Calculated properties

| compound | system | functional | remark | result |
|---|---|---|---|---|
| calcium- and titanium-codoped wurtzite Al0.67Sc0.33N, with 4.17% and 4.17% of cation sites occupied, respectively | stress-free, one Al28Sc16Ti2Ca2N48 SQS, homogeneous ferroelectric reversal along the path through the layered-hexagonal nonpolar reference | HSE06 on r²SCAN+rVV10 geometries | not checked against measurements; probably an upper bound | switching barrier 67.3 meV per formula unit |
| indium-doped HfO2 in the polar Pca2_1 phase, In on 6.25% of cation sites with compensating V_O on 1.56% of O sites | (111) epitaxial film, biaxial strain of 0%, alloy modelled by one Hf30In2O63 SQS, spatially uniform switching by oxygen transit through the metal planes, via Pbcm | r2SCAN | not checked against measurements | switching barrier 192.5 meV per formula unit; energy of the reversed state relative to the start, with the dopants left in place 11.7 meV per formula unit; spontaneous polarization (half the charge switched along c) 69.3 μC/cm² |
| Si-substituted wurtzite Al0.75Sc0.25N (cation-site fraction 6.25%) with compensating cation vacancies (cation-site fraction 2.08%) | +3% biaxially strained (0001) film, disorder represented by a single Al32Sc12Si3N48 SQS, concerted polarization flip through the flat-layered hexagonal structure | HSE06 on r²SCAN+rVV10 geometries | not checked against measurements | switching barrier 121.7 meV per formula unit |
| zinc- and hafnium-codoped wurtzite AlN, with 16.7% and 16.7% of cation sites occupied, respectively | -1% biaxially strained (0001) film, disorder represented by a single Al32Zn8Hf8N48 SQS, concerted polarization flip through the flat-layered hexagonal structure | HSE06 on r²SCAN+rVV10 geometries | not checked against measurements | switching barrier 387.5 meV per formula unit |
| magnesium- and silicon-codoped wurtzite AlN, with 16.7% and 16.7% of cation sites occupied, respectively | (0001) layer, +1% biaxial strain, one quasi-random Al32Mg8Si8N48 structure, lowest polarization-inversion path found with no constraint on the path, 48 formula units | LDA | not checked against measurements | switching barrier 88.1 meV per formula unit |
| indium- and gadolinium-codoped wurtzite AlN, with 8.33% and 8.33% of cation sites occupied, respectively | stress-free, one Al40In4Gd4N48 SQS, homogeneous ferroelectric reversal along the path through the layered-hexagonal nonpolar reference | r²SCAN+rVV10 | not checked against measurements | switching barrier 279.0 meV per formula unit; energy of the reversed state relative to the start, with the dopants left in place 4.3 meV per formula unit; spontaneous polarization (half the charge switched along c) 125.7 μC/cm² |
| magnesium- and titanium-codoped wurtzite AlN, with 16.7% and 16.7% of cation sites occupied, respectively | (0001) layer, +2% biaxial strain, one quasi-random Al32Mg8Ti8N48 structure, lowest polarization-inversion path found with no constraint on the path, 48 formula units | LDA | not checked against measurements | switching barrier 58.5 meV per formula unit |
| magnesium- and hafnium-codoped wurtzite GaN, with 16.7% and 16.7% of cation sites occupied, respectively | +2% biaxially strained (0001) film, disorder represented by a single Ga32Mg8Hf8N48 SQS, concerted polarization flip through the flat-layered hexagonal structure | r2SCAN | not checked against measurements | switching barrier 251.9 meV per formula unit; energy of the reversed state relative to the start, with the dopants left in place -0.4 meV per formula unit; spontaneous polarization (half the charge switched along c) 110.9 μC/cm² |
| lithium- and phosphorus-codoped wurtzite AlN, with 16.7% and 16.7% of cation sites occupied, respectively | stress-free, one Al32Li8P8N48 SQS, homogeneous ferroelectric reversal along the path through the layered-hexagonal nonpolar reference | r²SCAN+rVV10 | not checked against measurements | switching barrier 213.2 meV per formula unit; energy of the reversed state relative to the start, with the dopants left in place 4.1 meV per formula unit; spontaneous polarization (half the charge switched along c) 137.5 μC/cm² |
| beryllium-doped ZrO2 in the polar Pca2_1 phase, Be on 3.12% of cation sites with compensating V_O on 1.56% of O sites | (111) epitaxial film, biaxial strain of +2%, alloy modelled by one Zr31BeO63 SQS, spatially uniform switching by oxygen transit through the metal planes, via Pbcm | r2SCAN | not checked against measurements | switching barrier 183.1 meV per formula unit; energy of the reversed state relative to the start, with the dopants left in place 21.4 meV per formula unit; spontaneous polarization (half the charge switched along c) 78.3 μC/cm² |
| polar orthorhombic (Pca21) ZrO2 with Lu on 6.25% of the cation sites and compensating vacancies on 1.56% of the O sites | (001) film at -2% biaxial strain, one quasi-random Zr30Lu2O63 cell, uniform polarization reversal with the polar and spacer layers swapping roles | r²SCAN+rVV10 | not checked against measurements | switching barrier 37.9 meV per formula unit; energy of the reversed state relative to the start, with the dopants left in place 19.1 meV per formula unit; spontaneous polarization (half the charge switched along c) 54.2 μC/cm² |
| wurtzite AlN with O on 6.25% of the anion sites and compensating vacancies on 2.08% of the cation sites | (0001) film at -1% biaxial strain, Al47N45O3 cell, uniform polarization reversal through the layered hexagonal structure | HSE06 on r²SCAN+rVV10 geometries | not checked against measurements | switching barrier 479.5 meV per formula unit |